C2F4 (P21/c), at 2 GPa
functional: r2SCAN+D3(BJ)
average volume per atom: 10.6 Å3/atom

K2NiF4-type Ca₂GeO₄, under biaxial strain of +0.75% in the (100) plane
functional: DFT-HSE06
c-axis lattice parameter: 11.81 Å
mass density: 4.363 g/cm3
mean NN distance: 1.995 Å
minimum distance from Ca to its nearest neighbors: 2.289 Å
maximum distance from Ca to its first-shell neighbors: 2.649 Å
strain perpendicular to the (100) plane: -0.480 %
observed: unstrained Ca2GeO4 (K2NiF4 type, I4/mmm): a = 3.7, c = 11.88 Å (298 K, X-ray powder diffraction), density = 4.42 g/cm³ (298 K, X-ray density, X-ray powder diffraction)